Computed values

(1 1 0)-oriented MoNi2Cu surface (space group P4/mmm), 7.3 Å film by DFT-r2SCAN => E_surf 2.51 J/m²
(0 0 1)-oriented Ba3Pd4Zn4 surface (space group I-43m), 7.9 Å film by DFT-r2SCAN => E_surf 0.84 J/m²
(11-20)-oriented ilmenite nickel titanium trioxide surface (space group R-3), 5.0 Å film by DFT-r2SCAN (remark: not the ground state) => E_surf 1.52 J/m²
Mo3Zn2N (space group P4132), (001) surface, 10.1 Å film by TM (remark: doubtful: it includes the strain energy of another functional's geometry) => E_surf 2.91 J/m²
(0 1 0)-oriented Ba3LaO4 surface (space group Pmn21), 7.6 Å film by DFT-HSE06 (remark: doubtful: it includes the strain energy of another functional's geometry) => E_surf 0.19 J/m²
NaTl2AlF6 (space group Fm-3m), (110) surface, 5.9 Å film by DFT-r2SCAN => E_surf 0.39 J/m²
(1 0 1)-oriented PtAl4Ge surface (space group P4/mmm), 3.4 Å film by HISS+SOC (remark: doubtful: it includes the strain energy of another functional's geometry) => E_surf 1.06 J/m²
Fr4HfTe4 (space group I-42m), (110) surface, 10.9 Å film by MS0 (remark: doubtful: it includes the strain energy of another functional's geometry) => E_surf 0.18 J/m²
Nb4CrN5 (space group I4/m), (100) surface, 10.3 Å film by SevenNet-l3i5 (machine-learned potential) => E_surf 1.04 J/m²
(11-20)-oriented AuCrTe2 surface (space group R-3m), 7.9 Å film by AM05 (remark: doubtful: it includes the strain energy of another functional's geometry) => E_surf 0.42 J/m²
BaPb3 (space group R-3m), (0001) surface, 22.9 Å film by DFT-HSE06 (remark: doubtful: it includes the strain energy of another functional's geometry) => E_surf 0.36 J/m²
(11-20)-oriented ordered K1.5Na1.5Bi surface (space group P3m1), 14.1 Å film by DFT (LDA) (remark: doubtful: it includes the strain energy of another functional's geometry) => E_surf 0.35 J/m²
diindium sulfide (In2S) (space group P31m), (10-10) surface plane, 5.7 Å film by SevenNet-0 (machine-learned potential) (remark: doubtful) => E_surf 0.14 J/m²
(0 0 1)-oriented CaSnF6 surface (space group Fm-3m), 4.2 Å film by DFT (LDA) (remark: doubtful: it includes the strain energy of another functional's geometry) => E_surf 0.41 J/m²
Ga2AlB2As5 (space group R3m), (11-20) surface, 3.7 Å film by GAM (remark: doubtful: it includes the strain energy of another functional's geometry) => E_surf 0.21 J/m²
(1 0 0)-oriented Ni2ZrGe2 surface (space group I4/mmm), 3.8 Å film by BEEF-vdW (remark: doubtful: it includes the strain energy of another functional's geometry) => E_surf 1.62 J/m²